- bare TiN(100), F atom (bonded to N; one of 3 alike) of intact adsorbed NF3, coverage 0.86 per nm²: RPBE ΔSCF on r2SCAN+rVV10 geometries (remark: its lab check passed, but had no case like this; at best metastable, as a reacted form is lower) F 1s core-level binding energy (CLBE, Fermi-level reference, aligned to one measured peak) 686.75 eV
- monoclinic InGaZnO4 in P2/m, substitutional Mg impurity at the Zn site neighboring an O monovacancy, with its cations ordered, on the O site with 3 In + 1 Zn neighbours at a mean 2.12 Å, net spin 1 μB at charge +1 and 0 μB at charge 0, in a metastable form at charge 0: HISS (remark: one charge is never the lowest (negative U); the pair isn't bound at some charges; this method missed its lab check) E(0/+) - E_VBM 3.24 eV, E_CBM - E(0/+) 0.80 eV
- crystalline YF3 in Pnma, etch reaction YF3(s) + 2 CH4(g) → YF(CH3)2(g) + 2 HF(g): RPBE//r2SCAN+rVV10 (remark: only r2SCAN+rVV10 has a lab check's verdict) overall ΔE per removed atom 7.95 eV
- beta-Si3N4 in P6_3/m, substitutional Ta impurity at the Si site, charge 0, spin 1/2, about Cs symmetry, nucleus: N with 2 Si at 1.72 Å and 1 Ta at 2.01 Å, 2.01 Å from the atom with the most spin: PBEsol on HSE06 geometries isotropic part of the nitrogen-14 hyperfine tensor -1.78 MHz, nitrogen-14 anisotropic hyperfine parameter (A∥ − a)/2 2.03 MHz, CQ(¹⁴N) -1.44 MHz, Voronoi spin population of the atom 0.051 electrons
- HfO2:Mn (Pca2₁, 3.12% cation-site substitution, 1.56% of O sites vacant for charge balance), stress-free, one quasi-random Hf31MnO63 cell, uniform polarization reversal with the polar and spacer layers swapping roles: r2SCAN (remark: not checked against measurements) energy difference between the reversed and initial states at fixed dopant positions 15.8 meV per formula unit, half of the polarisation reversal 2P_s along the c-axis 49.3 μC/cm²
- gas-phase dissociative ionization e⁻ + CuCp(NMe3) → CuCp⁺ + NMe3 + 2 e⁻: B2GP-PLYP-D3(BJ)//ωB97X-D3(BJ) (remark: not checked against measurements) minimum energy thermochemically required for the reaction at 0 K 9.27 eV
- gaseous GeClI3, name: chlorotriiodogermane: ωB97M-V//ωB97X-D3(BJ) I 5p character of the added electron's orbital in the geometry-optimised anion 61 %, Ge 4s character of the added electron's orbital in the geometry-optimised anion 28 %, Cl 3p character of the added electron's orbital in the geometry-optimised anion 5 %, root-mean-square radius of the excess electron's orbital at the optimized anion geometry 2.9 Å
- clean TiN(100) vs. a-SiO2 with 4.1 OH/nm², initial uptake of (2,4-dimethylpentadienyl)(ethylcyclopentadienyl)ruthenium after the inhibitor ethanol (100 Pa; a layer with a one-molecule gap in each cell wherever it stays), precursor at 10 Pa: transition-state theory on r2SCAN+rVV10 (no better than guessing on published processes) (remark: this method missed its lab check on sticking probabilities; first steps on ideal surfaces, not a film's selectivity; one patch of a glass that a learned potential made; the slab has a lower form; this approach missed its lab check on selectivity; uptake on SiO2 is rough; uptake on TiN(100) is rough) log₁₀ of the uptake selectivity ratio, TiN(100) over SiO2, at 250 °C -31.6, log₁₀ of the uptake selectivity ratio, TiN(100) over SiO2, at 350 °C -27.5